TiPt3TeSe7 [Cm, No. 8]; r²SCAN+D3(BJ); formation enthalpy -0.59 eV/atom
TaNaOCl4 [C2/m, No. 12]; LDA (remark: doubtful: it includes the strain energy of another functional's geometry); formation enthalpy -1.99 eV/atom
ZnTa2N4 [Fd-3m]; LDA; formation enthalpy -1.40 eV/atom
AuRbO [I4/mmm, No. 139]; r²SCAN; formation enthalpy -0.94 eV/atom
Sn2S3 [P21/m]; r²SCAN+rVV10; formation enthalpy -0.52 eV/atom [experiment: Sn2S3 (Pnma): formation enthalpy = -263.59 kJ/mol (298 K)]
Au5Ag2Cu [I4/mmm]; r²SCAN; formation enthalpy -0.05 eV/atom
PbSn6GeSi4 [C222, No. 21]; SOGGA; formation enthalpy 0.16 eV/atom
Ni2Pt7Co2Fe3 [P4/mmm, No. 123]; r²SCAN; formation enthalpy -0.22 eV/atom
FeTlBr3 [Pnma, No. 62]; HSE06; formation enthalpy -1.04 eV/atom
MgSrBaAs2 [Cmc21, No. 36]; r²SCAN; formation enthalpy -1.30 eV/atom
In2ScY5N2 [I4/mmm, No. 139]; PBEsol; formation enthalpy -1.14 eV/atom
PdCa3Ba [I4mm, No. 107]; r²SCAN+SOC (remark: doubtful: it includes the strain energy of another functional's geometry); formation enthalpy -0.30 eV/atom